First-principles data

compound & system & theory & remark & zirconium 3d5/2 core-electron binding energy shift (ΔCEBE) from the same level in the substrate [eV] & initial-state contribution to the substrate-referenced zirconium 3d5/2 binding-energy shift [eV] & relaxation contribution to the Zr 3d5/2 chemical shift with respect to the substrate peak [eV] \\
\hline
monoclinic ZrO2(-111) hydroxylated to 4.5 bridged OH groups/nm² & surface Zr atom (bonded to 6 O and H; 1.3 Å below the adsorbate-free surface's top heavy atom) beside intact adsorbed SiH2I2, surface coverage 0.75 nm⁻² & r2SCAN ΔSCF on r2SCAN+rVV10 geometries & its lab check passed, but had no case like this; at best metastable, as a reacted form is lower; a bond of the surface opens; less sure for a transition metal in a compound & 0.16 & 0.26 & -0.10 \\